DFT results

beta-Si₃N₄, gold interstitial by DD-RSH-CAM => zero-phonon line (ZPL) for hole capture at q = 0 4.16 eV, relaxation energy for hole capture in charge state 0 0.93 eV, average phonon energy for hole capture in charge state 0 77 meV, lower bound on the Huang–Rhys factor S for hole capture in charge state 0 12.1, ΔE_b (classical, nonradiative hole capture, q = 0) 2.83 eV, peak emission energy E_em for hole capture at charge 0 (if radiative) 3.24 eV
ZrHfO₄ (Pc), complex of a lanthanum-on-zirconium substitution and a titanium-on-hafnium substitution, alloy in an ordered configuration by HSE06 (remark: the host may rearrange around La_Zr–Ti_Hf(+1)) => total magnetisation (charge state +1) 2 Bohr magnetons